Computed values

crystal & case & functional & remark & lower limit of log_10[R$_{uptake}$(Cu(111))/R$_{uptake}$(SiOCH)] at 150 °C & lower limit of log_10[R$_{uptake}$(Cu(111))/R$_{uptake}$(SiOCH)] at 250 °C & lower limit of log_10[R$_{uptake}$(Cu(111))/R$_{uptake}$(SiOCH)] at 350 °C & upper limit of the common logarithm of the uptake rate on Cu(111) divided by that on SiOCH, 150 °C & upper limit of the common logarithm of the uptake rate on Cu(111) divided by that on SiOCH, 250 °C & upper limit of the common logarithm of the uptake rate on Cu(111) divided by that on SiOCH, 350 °C \\
\hline
clean Cu(111) vs. methylated amorphous SiO$_{2}$ as a proxy for SiOCH, with Si-CH$_{3}$ and OH densities of 2.8 and 1.4 nm⁻² & initial uptake of trimethylaluminium with no inhibitor, precursor at 10 Pa & transition-state theory on rev-vdW-DF2//r2SCAN+rVV10 (no better than guessing on published processes) & this method missed its lab check on sticking probabilities; first steps on ideal surfaces, not a film's selectivity; one patch of a glass that a learned potential made; the limits are for a further step that takes 1 s or no time; the slab may have a lower form; this approach missed its lab check on selectivity; uptake on Cu(111) may be too high & -7.5 & -6.5 & -5.4 & 0.1 & 0.4 & 0.7 \\